{"compound": "Ba3 Pd1 Sn3", "space_group": "P-1", "system": "neutral Pd vacancy (V_Pd), 28 atoms per supercell, pure elements as reference", "method": "HSE06", "remark": "doubtful: it includes the strain energy of another functional's geometry", "defect formation energy [eV]": 1.87}
{"compound": "MnFe5", "space_group": "P6/mmm", "method": "WC", "remark": "doubtful: it includes the strain energy of another functional's geometry", "formation enthalpy [eV atom⁻¹]": 0.20}
{"compound": "Al3 Mn1", "space_group": "P42/mnm", "system": "(100) surface plane, 12.4 Å thick film", "method": "HSE06", "calculated VBM–CBM gap [eV]": 0.00, "measured": "bulk Al3 Mn1 (phase not stated): band gap 0 eV (metallic, no gap)"}
{"compound": "wolframite-type nickel molybdate", "system": "Ta incorporated on the Mo sublattice (Ta_Mo), 1 out of 4", "method": "AM05", "maximum site-projected spin moment [Bohr magnetons]": 1.391}
{"compound": "Hf2 Mo1 N2 Ti1", "space_group": "Amm2", "system": "O incorporated on the N sublattice (O_N) (next to 4 Hf, 1 Mo and 1 Ti), 1 out of 8", "method": "HSE06", "substitution energy [eV]": -1.00}
{"compound": "Al1 B3 N6 Sc2", "space_group": "P31m", "method": "vdW-DF3-opt2", "remark": "doubtful: the cell and its end members may not have kept one structure", "formation energy referenced to the P3m1 phases of AlBN2 and ScBN2 [meV per atom]": 15.31}
{"compound": "Ge2 Se6 Sn1", "space_group": "C2/c", "method": "HSE06", "Ge–neighbour distance averaged over the 4 closest atoms [Å]": 2.368}
{"compound": "Cr1 Mg2 N4 Sr1", "space_group": "Pmn21", "system": "(010) surface plane, 11.2 Å thick film", "method": "HSE06", "calculated VBM–CBM gap [eV]": 2.51}
{"compound": "CdAs2", "space_group": "I4122", "system": "Mo substituting for Cd, 1 in 16", "method": "r²SCAN", "substitution energy [eV]": 2.59}
{"compound": "Co4 Ni4 Pt1", "space_group": "I4/mmm", "system": "(110) surface plane, 5.3 Å thick film", "method": "r²SCAN", "density of states N(E) averaged over approximately EF ± 0.2 eV [states/eV per atom]": 1.017, "electron spin polarization in an energy window around EF [%]": -72.16, "maximum site-projected spin moment [Bohr magnetons]": 2.143}
{"compound": "Magnéli phase Ti6O11", "system": "Cl incorporated on the O sublattice (Cl_O) (site 3 of 11), 1 out of 22", "method": "MS-PBEl", "density of states N(E) averaged over approximately EF ± 0.4 eV [states/eV per atom]": 0.297, "electron spin polarization in an energy window around EF [%]": 59.40, "total magnetization of the cell [Bohr magnetons]": 4.997, "maximum site-projected spin moment [Bohr magnetons]": 0.637}
{"compound": "Co1 Ru2 Sc3", "space_group": "C2/m", "system": "Fe incorporated on the Ru sublattice (Fe_Ru), 1 out of 8", "method": "HSE12s", "remark": "doubtful: the cells may be in different spin or electronic states, so their differences needn't come from the stated change", "density of states N(E) averaged over approximately EF ± 0.4 eV [states/eV per atom]": 0.489, "total magnetization of the cell [Bohr magnetons]": 5.626}
{"compound": "titanium dichloride (TiCl2)", "system": "Sc incorporated on the Ti sublattice (Sc_Ti) in a sheet, 1 out of 12", "method": "LDA", "remark": "doubtful", "work function φ [eV]": 4.58}
{"compound": "In2 Mg3 O6", "space_group": "R3m", "system": "Zn incorporated on the In sublattice (Zn_In) (5-fold site), 1 out of 6", "method": "B3LYP", "calculated widest band gap in the vicinity of the Fermi level [eV]": 1.751, "calculated gap between the highest occupied and lowest unoccupied levels [eV]": 1.750, "total magnetization of the cell [Bohr magnetons]": 1, "maximum site-projected spin moment [Bohr magnetons]": 0.699}
{"compound": "Hf1 Os1 P1", "space_group": "P31m", "system": "neutral Os-on-Hf antisite defect (Os_Hf), 27-atom simulation cell", "method": "HSE06", "density of states N(E) averaged over approximately EF ± 0.4 eV [states/eV per atom]": 0.253}
{"compound": "Ta2WMo5N8", "space_group": "P3m1", "method": "HSE06", "formation enthalpy [eV atom⁻¹]": -0.48}
{"compound": "F6 Fe1 Zr1", "space_group": "Fm-3m", "method": "r2SCAN-L", "density of states N(E) averaged over approximately EF ± 0.4 eV [states/eV per atom]": 0.510, "electron spin polarization in an energy window around EF [%]": -100, "maximum site-projected spin moment [Bohr magnetons]": 3.706}
{"compound": "Mg2 Se2 Sn3 Te3", "space_group": "Immm", "method": "HSE06", "calculated VBM–CBM gap [eV]": 0.64}
{"compound": "Co7 V3", "space_group": "C2/m", "system": "Mn incorporated on the vanadium sublattice (Mn_V) (next to 12 Co), 1 out of 9", "method": "optPBE-vdW", "density of states N(E) averaged over approximately EF ± 0.4 eV [states/eV per atom]": 1.120, "electron spin polarization in an energy window around EF [%]": 8.18, "total magnetization of the cell [Bohr magnetons]": 3.017, "maximum site-projected spin moment [Bohr magnetons]": 2.296}
{"compound": "Al5 Cu3 Ir2", "space_group": "C2/m", "system": "neutral Al-on-Ir antisite defect (Al_Ir), 30-atom simulation cell", "method": "r²SCAN", "avg. 1NN radial relaxation around the defect (+ outward, − inward) [Å]": 0.028, "largest displacement magnitude among host-lattice atoms [Å]": 0.186}
{"compound": "SnHgS2", "space_group": "P-1", "system": "(110) surface, 9.2 Å film", "method": "PBEsol", "specific surface energy [J m⁻²]": 0.27}
{"compound": "monoclinic lanthanum tantalate", "space_group": "P21/c", "system": "Si incorporated on the O sublattice (Si_O) (site 4 of 4), 1 out of 16", "method": "PBE0", "calculated widest band gap in the vicinity of the Fermi level [eV]": 2.747, "calculated gap between the highest occupied and lowest unoccupied levels [eV]": 2.304}
{"compound": "AuSn3", "space_group": "C2", "system": "neutral Sn vacancy (14-fold site), 32-atom cell, Sn-rich", "method": "r²SCAN", "remark": "doubtful: it includes the strain energy of another functional's geometry", "defect formation energy [eV]": -0.12}
{"compound": "lithium hexafluorostannate (Li2SnF6)", "space_group": "P321", "method": "r2SCAN+D3(BJ)", "formation enthalpy [eV atom⁻¹]": -2.99}
{"compound": "Mo1 Ta3", "space_group": "P21/m", "system": "(010) surface plane, 9.2 Å thick film", "method": "EAM (force field)", "specific surface energy [J m⁻²]": 2.07}
{"compound": "Hf1 In1 Mg2", "space_group": "P4/mmm", "system": "neutral native In interstitial (In_i), 32 atoms per supercell, pure elements as reference", "method": "r2SCAN+D3(BJ)", "remark": "doubtful: it includes the strain energy of another functional's geometry", "defect formation energy [eV]": 1.91}
{"compound": "Co3 Ga3 Ge1", "space_group": "R-3m", "method": "r²SCAN", "lattice parameter a [Å]": 7.965, "length of lattice vector c [Å]": 4.949}
{"compound": "Ba3 N3 Ta1", "space_group": "Cmcm", "method": "SG4", "remark": "doubtful: it includes the strain energy of another functional's geometry", "formation enthalpy [eV atom⁻¹]": -0.79}
{"compound": "PdWP2", "space_group": "P63/mmc", "system": "As substituting for P, 1 in 16", "method": "r²SCAN", "density of states N(E) averaged over approximately EF ± 0.4 eV [states/eV per atom]": 0.270}
{"compound": "Cu1 Pt3 Sc2 Si4", "space_group": "P-4m2", "system": "neutral Pt-on-Sc antisite defect (Pt_Sc), 40 atoms per supercell, pure elements as reference", "method": "HSE06", "remark": "doubtful: it includes the strain energy of another functional's geometry", "defect formation energy [eV]": 2.37}
{"compound": "S3 Se1 Ta1 Tl3", "space_group": "R3m", "system": "neutral S vacancy (V_S), 32 atoms per supercell, pure elements as reference", "method": "r²SCAN", "defect formation energy [eV]": 4.25}
{"compound": "Al3 As6 In4 P1", "space_group": "R3m", "system": "Sn incorporated on the In sublattice (Sn_In) (site 1 of 4), 1 out of 12", "method": "HSE06", "calculated widest band gap in the vicinity of the Fermi level [eV]": 0.785, "calculated gap between the highest occupied and lowest unoccupied levels [eV]": 0.000}